Crystal  Space group  System  Method  Result
β-LiAl  Fd-3m  -  r2SCAN  near-Fermi-level density of states (DOS, window half-width ≈ 0.2 eV) 0.124 states/eV per atom
ZnGeN2  P-6m2  -  LDA  near-Fermi-level density of states (DOS, window half-width ≈ 0.2 eV) 0.364 states/eV per atom; ⟨vF⟩ 3.289 10⁵ m/s
trigonal CHf2NTi4  P-3m1  -  r2SCAN  near-Fermi-level density of states (DOS, window half-width ≈ 0.2 eV) 0.737 states/eV per atom
hexagonal Co6TaW  P-6m2  +1.5% (0001) biaxial strain  rSCAN  near-Fermi-level density of states (DOS, window half-width ≈ 0.2 eV) 0.882 states/eV per atom
hexagonal InS2Ta  P-6m2  -  PBEsol  near-Fermi-level density of states (DOS, window half-width ≈ 0.2 eV) 0.313 states/eV per atom; ⟨vF⟩ 5.031 10⁵ m/s
hcp Rh  P63/mmc  -1% uniaxial strain parallel to [0001]  revPBE  near-Fermi-level density of states (DOS, window half-width ≈ 0.2 eV) 1.743 states/eV per atom
InN  P-6m2  -  r2SCAN  near-Fermi-level density of states (DOS, window half-width ≈ 0.2 eV) 0.079 states/eV per atom; E − EWZ 577.0 meV per atom
rhombohedral AlAsGaN  R3m  -  PBE  near-Fermi-level density of states (DOS, window half-width ≈ 0.2 eV) 0.143 states/eV per atom; ⟨vF⟩ 3.987 10⁵ m/s
trigonal As3BIn2  P3m1  -  PBE+SOC  near-Fermi-level density of states (DOS, window half-width ≈ 0.2 eV) 0.064 states/eV per atom
LiAgCuTe2  C2/m  -  PBEsol  near-Fermi-level density of states (DOS, window half-width ≈ 0.2 eV) 0.362 states/eV per atom
tetragonal GePb6Sn  P-42m  -  PBEsol  near-Fermi-level density of states (DOS, window half-width ≈ 0.2 eV) 0.247 states/eV per atom
TiNbAl6  C2/m  -  r2SCAN  near-Fermi-level density of states (DOS, window half-width ≈ 0.2 eV) 0.307 states/eV per atom
cubic MoRe2Ti  Fm-3m  -2% (110) biaxial strain  PBE  near-Fermi-level density of states (DOS, window half-width ≈ 0.2 eV) 0.397 states/eV per atom; ⟨vF⟩ 4.118 10⁵ m/s; elastic strain energy 19.89 meV per atom; avg. in-plane stress (+ = tension) -10.80 GPa
hexagonal MoTaTe4  P-6m2  under biaxial strain of +2.4% in the (0001) plane, other dimensions fixed  rev-vdW-DF2  near-Fermi-level density of states (DOS, window half-width ≈ 0.2 eV) 0.535 states/eV per atom; avg. in-plane stress (+ = tension) 3.252 GPa
orthorhombic HfO4W  Cmmm  at the lattice parameters of HfZrO4  PBEsol  near-Fermi-level density of states (DOS, window half-width ≈ 0.2 eV) 0.877 states/eV per atom
orthorhombic Fe2PdRu  Pmmm  at the lattice parameters of Fe2CoPd  LDA  near-Fermi-level density of states (DOS, window half-width ≈ 0.2 eV) 1.292 states/eV per atom; ⟨vF⟩ 2.560 10⁵ m/s; spin polarisation in the vicinity of the Fermi level 0.73 %; maximum atom-resolved spin moment 1.789 μ_B